Simulation summary

[DFT (r2SCAN)] intermetallic Rh2Pt(110) surface [#139], 9.5 Å thick: surface energy = 2.5 J/m²
[PET-OMAD-S+D3(BJ) (machine-learned potential)] CsPb2Cl5 [Immm], (100) surface, 6.5 Å film: surface energy = 0.4 J/m²
[DFT-PBEsol] Pb3S2Se(010) surface [#11], 4.2 Å thick: surface energy = 0.3 J/m²
[r2SCAN+SOC] barium platinum silicide (BaPt4Si4) [#87], (001) surface, 6.9 Å thick (remark: doubtful: it includes the strain energy of another functional's geometry): surface energy = 1.1 J/m²
[PET-OMat-S (machine-learned potential)] ordered W0.1Mo0.9(110) surface [#123], 6.6 Å thick: surface energy = 2.9 J/m²
[DFT (LDA)] cadmium zinc telluride (CdZn2Te3) [#36], (100) surface, 13.1 Å thick (remark: doubtful: it includes the strain energy of another functional's geometry): surface energy = 0.4 J/m²
[r2SCAN+rVV10] thallium chromium fluoride (Tl2CrF6) [#164], (10-11) surface, 10.4 Å thick (remark: doubtful: it includes the strain energy of another functional's geometry): surface energy = 0.2 J/m²
[DFT (LDA)] intermetallic V3CrMn(001) surface [#63], 4.0 Å thick (remark: doubtful: it includes the strain energy of another functional's geometry): surface energy = 3.4 J/m²